r2SCAN on r2SCAN+rVV10 geometries run on Al2O3 (amorphous, 7.2 surface OH per nm²), surface O atom (bonded to 2 H and Al; donating an H bond to Cl; 0.1 Å below the adsorbate-free surface's top heavy atom) beside reacted SiMeCl3 (split into CH3Cl2Si (on O) and Cl (with no bond to the surface)), surface coverage 0.90 nm⁻² (remark: one small patch, and a learned potential made the glass; the surface is metastable, as it has a lower form; other products may be lower) finished: Bader charge on O in the ground state = -1.39 e, final-state partial charge on O from Bader analysis, including the charge of the core hole = -0.93 e
HSE06 on r2SCAN geometries run on low-density a-InGaZnO4 model with ρ = 5.53 g·cm⁻³, Zn atom (bonded to 4 O at 1.92 to 2.19 Å), quenched sample no. 8, free of defects (remark: such values missed their lab check; a learned potential made the glass) finished: electric quadrupole interaction constant C_Q(⁶⁷Zn) = 45.5 MHz
transition-state theory on optB88-vdW//r2SCAN+rVV10 run on bare Ru(0001) slab, reaction Hf(MeCp)2Me(OMe) → C14H19HfO* + H* (by C-H scission; Hf(MeCp)2Me(OMe) = methoxo(methyl)bis(methylcyclopentadienyl)hafnium) at a full inhibitor layer of (dimethylamino)trimethylsilane (bound by SiMe3(NMe2) → SiC5H14N* + ½ H2; 1.9 per nm²), less one molecule per cell,, 1.57 nm² supercell, gas pressure 10 Pa (remark: not checked against measurements; an unconfirmed saddle; other bonds change too; the inhibitors move aside, over an unknown barrier; with estimated vibrations) finished: log10 of the rate constant from the adsorbed state in s⁻¹ at 250 °C = 11.9, base-10 logarithm of the reverse rate coefficient in s⁻¹ at 250 °C = 2.4, log10 γ (γ = reaction probability per collision) at 250 °C = 0.0
HSE06 on r2SCAN geometries run on amorphous oxide of In and Ga in the atomic ratio 1:1, Ga atom (bonded to 4 O; to 5 O without the defect; 2.98 Å from the defect) at interstitial H (charge -1; as H on metal; nearest metals Ga at 1.7 Å, In at 2.0 Å, In at 2.7 Å, Ga at 3.0 Å and In at 3.6 Å) (remark: such values missed their lab check; a learned potential made the glass; usually not the lowest form at this charge) finished: ⁷¹Ga quadrupole coupling constant (C_Q) = -14.6 MHz